First-principles data

Q: What does ωB97X-D3(BJ) give for gaseous Al(OSi(OSiH3)3)(CH3CH(CH3)O)(CH3)?
A: The dipole moment is 3.42 D.

Q: What does scalar-relativistic r²SCAN give for the isolated neutral He–N diatomic system (lowest electronic state found, positive when N carries the partial positive charge)?
A: The dipole moment (0.25 Å apart) is -1.43 D, the dipole moment (0.3 Å apart) is -1.68 D, the dipole moment (0.35 Å apart) is -1.89 D, the dipole moment (0.4 Å apart) is -2.08 D, the dipole moment (0.45 Å apart) is -2.23 D and the dipole moment (0.5 Å apart) is -2.36 D.

Task: estimate the PBE0-D3(BJ) result for gaseous [In(NEtMe)3]2.
Answer: dipole moment 2.00 D, HOMO energy -5.29 eV, computed HOMO-LUMO gap 5.01 eV, zero-point energy 1739.7 kJ/mol, standard entropy at 298 K 950 J/(mol K) and harmonic wavenumber of the strongest infrared band 2971 cm-1

Q: What does PBE0-D3(BJ) give for gaseous ZrCl3(NH2)?
A: The dipole moment is 2.80 D, the HOMO energy is -8.43 eV, the computed HOMO-LUMO gap is 6.22 eV, the zero-point energy is 72.8 kJ/mol, the standard entropy at 298 K is 400 J/(mol K) and the harmonic wavenumber of the strongest infrared band is 472 cm-1.

Task: estimate the scalar-relativistic r²SCAN result for an isolated pair of neutral Nb and Ir atoms (lowest electronic state found, positive if the Ir end is positive).
Answer: dipole moment (1.4 Å apart) -0.73 D, dipole moment (1.5 Å apart) -0.78 D, dipole moment (1.6 Å apart) -0.86 D, dipole moment (1.8 Å apart) -1.23 D and dipole moment (2 Å apart) -1.89 D

Q: What does ωB97M-V without VV10//ωB97X-D3(BJ) give for gaseous RuH2(CO) (name: carbonyldihydridoruthenium)?
A: The dipole moment is 3.97 D.

Task: estimate the ωB97X-D3(BJ) result for gaseous CH3CH(CH3)OH.
Answer: dipole moment 1.70 D

Q: What does ωB97X-D3(BJ) give for gaseous Sn(CH3O)Cl?
A: The dipole moment is 1.77 D.